* TiFe40Zn7 (Cm, No. 8): r²SCAN mass per unit volume 7.81 g/cc, ΔE vs. competing phases 27 meV atom⁻¹, cohesive energy per atom 4.20 eV per atom, DOS at the Fermi level 0.64 per eV per atom
* Ca6Ga2As2Se5 (P6_3/mmc, No. 194): r2SCAN+rVV10 mass per unit volume 4.15 g/cc, ΔE vs. competing phases 12 meV atom⁻¹, cohesive energy per atom 4.40 eV per atom